Task: estimate the ωB97M-V/SMD//B3LYP-D4 result for the transition state for anionic OH⁻ cleavage of the Mo-O bond in the MoO3 model cluster MoO2(OH)-OMoO2OH, in aqueous solution (6 further explicit waters, etchant at 1 mol/L, hydrolysis; at this point: Mo-O breaks).
Answer: Mo-O Wiberg bond order (bond to the leaving group) 0.07, intrinsic atomic orbital charge on the central Mo 1.89 e and intrinsic atomic orbital charge on the leaving O -0.80 e